Relaxed structures from a DFT study of the gas-phase insertion W(CH3)6 + SiF2 → W(SiF2CH3)(CH3)5

They can include metastable forms and fragments. Learned potentials proposed many of the starting structures.

A free molecule (6 C, 2 F, 18 H, 1 Si and 1 W atoms, singlet), relaxed in ωB97X-D3(BJ):
28
pbc="F F F"
W 0.379 -0.633 0.182
C 0.797 0.627 -1.554
H 0.056 1.344 -1.923
H 0.923 -0.126 -2.353
H 1.761 1.147 -1.436
C -1.559 -0.518 -0.83
H -1.835 0.378 -1.398
H -2.344 -0.708 -0.076
H -1.585 -1.363 -1.539
C -0.38 -2.606 0.357
H -1.405 -2.732 0.733
H -0.284 -3.141 -0.602
H 0.32 -3.08 1.074
C 0.73 -0.274 2.216
H 1.361 -1.14 2.5
H -0.205 -0.322 2.796
H 1.259 0.651 2.484
C 2.369 -1.163 -0.339
H 2.607 -1.98 0.371
H 2.511 -1.547 -1.359
H 3.084 -0.343 -0.166
C -1.603 2.765 -0.512
H -1.727 3.697 0.063
H -2.606 2.366 -0.718
H -1.118 3.022 -1.463
Si -0.606 1.629 0.579
F -1.562 1.509 1.886
F 0.659 2.541 1.029
